{"formula": "La2GaN3", "sg": "C2/c", "case": "(010) surface", "xc": "DFT (r2SCAN)", "γ_surf [J m-2]": 1.07}
{"formula": "LaNiIn", "sg": "Pnma", "case": "(101) surface", "xc": "RPBE", "remark": "on (101), with the saddle 0.17 eV below the gas", "RPBE energy barrier for dissociative chemisorption of N₂(g) [eV]": 0.00}
{"formula": "LiCrF₆", "sg": "R-3", "xc": "r2SCAN+U+rVV10", "remark": "the magnetic order is undecided", "net spin moment [μB/atom]": 0.12}
{"formula": "Sc17RuTaMo2O36", "sg": "P1", "xc": "DFT (r2SCAN)", "volume [Å3/atom]": 11.3}
{"formula": "VSbO₅", "sg": "P2₁2₁2₁", "xc": "r2SCAN+U+rVV10", "ΔE_f [eV/atom]": -1.90}
{"formula": "Lu₅TaN₆", "sg": "C2/m", "xc": "DFT (r2SCAN)", "net spin moment [μB/atom]": 0.00}
{"formula": "K₃Sr₅Ge₄Ta₄O₂₄", "sg": "P-43m", "xc": "DFT (r2SCAN)", "K_0 [GPa]": 196}
{"formula": "Y₅Ni₂(312) surface", "sg": "C2/c", "case": "no spin", "xc": "DFT (r2SCAN)", "γ_surf [J m-2]": 1.14}
{"formula": "Ir₁₃Ga₁₂Si₁₆", "sg": "Pm-3m", "xc": "DFT (r2SCAN)", "ΔE_f [eV/atom]": -0.55}
{"formula": "Y₂OS₂", "sg": "Pnma", "xc": "DFT (r2SCAN)", "ΔE_f [eV/atom]": -2.95}
{"formula": "KNaAgSbS₄", "sg": "I-4", "xc": "r2SCAN+rVV10", "net spin moment [μB/atom]": 0.00}
{"formula": "BaPtSb", "sg": "P-6m2", "xc": "r2SCAN+rVV10", "net spin moment [μB/atom]": 0.00}
{"formula": "Ni₄GaSi₇", "sg": "P-43m", "xc": "DFT (PBEsol)", "net spin moment [μB/atom]": 0.00}
{"formula": "Cs2CuNbTe4", "sg": "Fddd", "xc": "DFT (r2SCAN)", "shear modulus [GPa]": 4, "elastic modulus (E) [GPa]": 12}
{"formula": "Y₄NiO₇", "sg": "C2/m", "xc": "hybrid DFT (HSE06)", "computed band gap [eV]": 2.96}
{"formula": "Zr₂ON₂(401) surface", "sg": "C2/m", "xc": "DFT (r2SCAN)", "γ_surf [J m-2]": 1.38}
{"formula": "Ac₂FeAlO₆", "sg": "Fm-3m", "xc": "hybrid DFT (HSE06)", "net spin moment [μB/atom]": 0.00}
{"formula": "Co2PtN", "sg": "P63/mmc", "case": "no spin", "xc": "DFT (r2SCAN)", "ρ [g/cm3]": 12.97, "cohesive energy [eV/atom]": 4.85, "DOS at the Fermi level [per eV per atom]": 0.575}
{"formula": "RuSO₄", "sg": "Cmcm", "xc": "hybrid DFT (HSE06)", "computed band gap [eV]": 2.80}
{"formula": "(H₂S)₂(As₄S₄)", "sg": "P-1", "xc": "r2SCAN+rVV10", "ρ [g/cm3]": 2.80, "formation energy ΔE_cp relative to the most competing phases [meV atom⁻¹]": 13, "cohesive energy [eV/atom]": 3.02}
{"formula": "Fe7Ni8Si8", "sg": "F-43m", "xc": "DFT (r2SCAN)", "largest site-resolved magnetic moment [μ_B]": 3.08, "spontaneous magnetization [T]": 0.89, "absolute DOS spin polarization at E_F [%]": 100, "E(lowest non-FM order) − E(FM) [meV per magnetic atom]": 56}
{"formula": "BaTa₂S₄", "sg": "Pbcm", "xc": "r2SCAN+rVV10", "computed band gap [eV]": 0.61}
{"formula": "MgPt₂Al₂(01-11) surface", "sg": "P-3m1", "case": "slab: large", "xc": "DFT (r2SCAN)", "CO adsorption energy (r2SCAN) [eV]": -1.16}
{"formula": "CsYCdSe₃", "sg": "Cmcm", "xc": "r2SCAN+rVV10", "ρ [g/cm3]": 5.09, "formation energy ΔE_cp relative to the most competing phases [meV atom⁻¹]": -7, "cohesive energy [eV/atom]": 4.04, "experiment": "density = 5.114 g/cm³ (orthorhombic, 153 K, calculated from X-ray cell)"}